A15 CoV3, germanium on the cobalt site, site fraction 1/8; SevenNet-0 (machine-learned potential); substitution energy: -0.10 eV
tetragonal NbTiCN (space group I41md), antimony on the niobium site, site fraction 1/8; r²SCAN; substitution energy: 6.48 eV
orthorhombic Zn4PdBa2Ge3 (space group C222), indium on the zinc site (site 1 of 3), site fraction 1/12; PBEsol; substitution energy: 0.10 eV
tetragonal Al4MoTi (space group I-4m2), tungsten on the molybdenum site, site fraction 1/4; optB88-vdW (remark: doubtful: it includes the strain energy of another functional's geometry); substitution energy: 0.51 eV
1T-ZrTe2 (space group P-3m1), Sn substituting for Zr, 1 in 9; HSE06 (remark: doubtful: it includes the strain energy of another functional's geometry); substitution energy: 3.30 eV
zircon (ZrSiO4), palladium on the silicon site, site fraction 1/6; r²SCAN (remark: doubtful: two programs disagree under PBEsol); substitution energy: 11.15 eV
Heusler GaCo2Ti, zirconium on the titanium site, site fraction 1/8; vdW-DF2 (remark: doubtful: it includes the strain energy of another functional's geometry); substitution energy: 0.37 eV
tetragonal Pd6TaTe (space group P4/mmm), platinum on the palladium site (next to 8 Pd and 4 Ta), site fraction 1/24; SevenNet-l3i5 (machine-learned potential); substitution energy: -0.27 eV
cubic Ca2Nb2O7 (calcium pyroniobate) (space group Fd-3m), copper on the calcium site, site fraction 1/8; r²SCAN; substitution energy: 6.28 eV
tetragonal AgYTe2O8 (space group I-4), niobium on the tellurium site (site 1 of 2), site fraction 1/8; r²SCAN; substitution energy: -5.93 eV
cubic Sr4SbTe3 (space group Pm-3m), lead on the antimony site, site fraction 1/4; PBEsol; substitution energy: 1.01 eV
Ga7AlP3As5 (space group Cm), Te substituting for As (site 4 of 5), 1 in 10; PBEsol (remark: doubtful); substitution energy: 1.06 eV